Mo2WNbTe8 (space group P-6m2), substitutional Sb impurity at the Te site (site 4 of 4), 1 in 32 / WC (remark: doubtful: the cells may differ in a second way, such as a distortion that only some of them made, so their differences needn't come from the stated change) / density of states within about 0.4 eV of the Fermi level: 0.398 states/eV per atom
PtSc3C (space group Imma), neutral Pt vacancy, 30-atom cell / PBEsol / density of states within about 0.4 eV of the Fermi level: 0.865 states/eV per atom
RuNbK2O6 (space group Fm-3m), substitutional S impurity at the O site, 1 in 24 / rev-vdW-DF2 / density of states within about 0.4 eV of the Fermi level: 0.489 states/eV per atom
Ba2ScPd4Sn3 (space group P-4m2) / r2SCAN+SOC / density of states within about 0.4 eV of the Fermi level: 0.614 states/eV per atom
Pt3SrP (space group C2/m), neutral Ar interstitial defect, 30-atom cell / SCAN+rVV10 / density of states within about 0.4 eV of the Fermi level: 0.314 states/eV per atom
Au2GeSb (space group R-3m), neutral Ge-on-Sb antisite, 28-atom cell / r2SCAN+rVV10 / density of states within about 0.4 eV of the Fermi level: 0.434 states/eV per atom
Ti5Zr3N8 (space group R-3m), substitutional C impurity at the N site (site 3 of 4), 12.5% C / optB88-vdW / density of states within about 0.4 eV of the Fermi level: 0.381 states/eV per atom
Al3PtCa (space group Fmm2) / HSE06 / density of states within about 0.4 eV of the Fermi level: 0.367 states/eV per atom / shear modulus (Hill average): 34.65 GPa / Young's modulus (Hill average): 91.32 GPa / Poisson's ratio (Hill average): 0.318 / longitudinal speed of sound in a polycrystal: 4.934 km/s / transverse speed of sound in a polycrystal: 2.550 km/s
In5RhCe (space group P4/mmm), substitutional Au impurity at the Rh site, 1 in 4 / vdW-DF2 / density of states within about 0.4 eV of the Fermi level: 1.002 states/eV per atom / spin polarisation near the Fermi level: 39.12 % / net spin moment of the cell: 3.616 μB / largest spin moment on one atom: 0.758 μB
Zn2CuAu (space group Pmmn), substitutional Mn impurity at the Cu site, 1 in 8 / r2SCAN+rVV10 / density of states within about 0.4 eV of the Fermi level: 0.279 states/eV per atom / spin polarisation near the Fermi level: -4.44 % / net spin moment of the cell: 3.951 μB / largest spin moment on one atom: 4.073 μB
Al3CuNiPdY3 (space group P3) / PBEsol / density of states within about 0.4 eV of the Fermi level: 0.704 states/eV per atom
Co3Si (space group P63/mmc), Ge substituting for Si, 1 in 6 / HSE06 / density of states within about 0.4 eV of the Fermi level: 0.498 states/eV per atom
GaZr4N2S (space group P-6m2), substitutional Bi impurity at the Zr site (site 2 of 2), 1 in 16 / r2SCAN+SOC / density of states within about 0.4 eV of the Fermi level: 0.369 states/eV per atom
Bi3Pd2Ba (space group R-3m), neutral H interstitial defect, 24-atom cell / r2SCAN / density of states within about 0.4 eV of the Fermi level: 0.365 states/eV per atom
RhIr2VY2 (space group C2/m) / LDA / density of states within about 0.4 eV of the Fermi level: 0.617 states/eV per atom
V7Al (space group Cmmm) / LDA / density of states within about 0.4 eV of the Fermi level: 1.237 states/eV per atom
ZrNiGeAs (space group P4/nmm), substitutional Co impurity at the Ni site, 1 in 8 / r2SCAN+rVV10 / density of states within about 0.4 eV of the Fermi level: 0.454 states/eV per atom / spin polarisation near the Fermi level: -22.05 % / net spin moment of the cell: 3.697 μB / largest spin moment on one atom: 1.470 μB
TiMoSi3C5 (space group P3m1), Nb substituting for Mo, 1 in 4 / PBEsol (remark: doubtful: the average over energy may be far from the value at the Fermi level itself, and can even change the other way) / density of states within about 0.4 eV of the Fermi level: 0.298 states/eV per atom
NiIr3 (space group Pmmm) / r2SCAN / density of states within about 0.4 eV of the Fermi level: 1.101 states/eV per atom
Ni14FeSi (space group P4/mmm), neutral H interstitial defect, 32-atom cell / PBEsol / density of states within about 0.4 eV of the Fermi level: 1.254 states/eV per atom / spin polarisation near the Fermi level: -41.90 % / net spin moment of the cell: 17.09 μB / largest spin moment on one atom: 2.718 μB
TiHf7C8 (space group P4/mmm) / r2SCAN+D3(BJ)-ATM / density of states within about 0.4 eV of the Fermi level: 0.127 states/eV per atom
In2MnMoO6 (space group R3) / r2SCAN / density of states within about 0.4 eV of the Fermi level: 0.282 states/eV per atom / spin polarisation near the Fermi level: 99.70 % / largest spin moment on one atom: 4.389 μB
Al6Ru (space group Cmcm), substitutional Sb impurity at the Al site (site 3 of 3), 1 in 24 / vdW-DF-C09 / density of states within about 0.4 eV of the Fermi level: 0.316 states/eV per atom
Sc8As3PSe4 (space group R-3m), substitutional B impurity at the Se site (site 1 of 2), 1 in 8 / r2SCAN+SOC / density of states within about 0.4 eV of the Fermi level: 0.308 states/eV per atom
nickel aluminum oxide (space group Fd-3m) / r2SCAN+rVV10 (remark: doubtful: the cells may be in different spin or electronic states, so their differences needn't come from the stated change) / density of states within about 0.4 eV of the Fermi level: 0.428 states/eV per atom / largest spin moment on one atom: 1.629 μB
Al4CuRh3 (space group Pmmm) / HISS / density of states within about 0.4 eV of the Fermi level: 0.270 states/eV per atom
AuBaGe (space group P6_3/mmc), substitutional In impurity at the Au site, 1 in 8 / TM / density of states within about 0.4 eV of the Fermi level: 0.670 states/eV per atom
Ta4Pt2CoNiCu4Al4 (space group I-42m) / HSEsol / density of states within about 0.4 eV of the Fermi level: 0.276 states/eV per atom / energy of mixing from Ta2PtNiCu2Al2 and Ta2PtCoCu2Al2 in the P-4m2 structure: -0.404 meV/atom
Zn3La2Ca (space group P4/mmm), substitutional Li impurity at the Zn site (next to 4 Ca and 4 La), 1 in 12 / HSE06 / density of states within about 0.4 eV of the Fermi level: 0.650 states/eV per atom
TiCoSi (space group P4/nmm) / LDA / density of states within about 0.4 eV of the Fermi level: 0.760 states/eV per atom
IrPt4Pd3 (space group C2/m) / r2SCAN / density of states within about 0.4 eV of the Fermi level: 1.389 states/eV per atom
Ru3LaBa4O12 (space group C2/m), substitutional Mn impurity at the Ru site (site 1 of 2), 1 in 6 / PBEsol / density of states within about 0.4 eV of the Fermi level: 0.378 states/eV per atom / spin polarisation near the Fermi level: -19.84 % / net spin moment of the cell: 10.98 μB / largest spin moment on one atom: 2.381 μB